Calculated properties

a mean-field microkinetic model on optB88-vdW//rev-vdW-DF2 (worse than guessing on published processes) gives thermal ALD of Rh on Rh(111) from [RhCl(PF3)2]2, then H2 (doses: 10 Pa for 2 s then 100 Pa for 10 s, with 5 s purges) (remark: this model missed its lab check; self-limited growth) a net Rh atom uptake per ALD cycle at 100 °C of 0.53 atoms/nm², a net Rh atom uptake per ALD cycle at 200 °C of 4.4 atoms/nm², a net Rh atom uptake per ALD cycle at 300 °C of 7.6 atoms/nm² and a net Rh atom uptake per ALD cycle at 400 °C of 8.5 atoms/nm².